GaAlN2 (space group P3m1), (11-20) surface, 9.4 Å film | DFT (LDA) | surface energy γ 2.34 J m⁻²
Zn3Si2GeN6 (space group P31m), (10-10) surface, 14.0 Å film | DFT-PBE | E_vac − E_CBM 4.52 eV
ScCu2InO4 (space group C2/m), (010) surface, 4.9 Å film | DFT-PBEsol | E_vac − E_CBM 3.68 eV
PdTeSe (space group P3m1), (11-20) surface, 5.8 Å thick film | DFT-PBEsol | surface energy γ 0.73 J m⁻²
Y3InGa2N6 (space group Cm) | DFT-r2SCAN | mean interatomic distance between yttrium and its 6 nearest neighbouring atoms 2.385 Å
HfTaC2 (space group P4/mmm), (110) surface, 11.3 Å film | r2SCAN+rVV10 | workfunction 3.44 eV
In2GaP3 (space group Imm2), (100) surface, 4.0 Å film | DFT-PBE | ionisation energy 5.55 eV
HfSn3Se8 (space group P2/m), S substituting for Se (site 3 of 4), 1 in 16 | PBE+D3(BJ) | density of states N(E) averaged over approximately EF ± 0.4 eV 0.141 states/eV per atom
Ni4GeSi (space group Pmn2_1), (100) surface, 3.7 Å thick film | DFT-PBEsol | surface energy γ 2.04 J m⁻²
SnGe3Se4 (space group Pm-3m) | DFT-PBEsol | highest Γ-point phonon frequency of the simulation cell 145.0 cm^-1
PdNiGaAl (space group P4mm), (110) surface, 6.2 Å thick film | DFT-PBEsol | density of states N(E) averaged over approximately EF ± 0.2 eV 0.461 states/eV per atom
ZrHf3O8 (space group P2/m), Cl substitutional on O (site 3 of 4), 1 of 16 replaced | HSE06+D3(BJ) | calculated E_LUMO − E_HOMO 0.788 eV | maximum site-projected spin moment 0.178 Bohr magnetons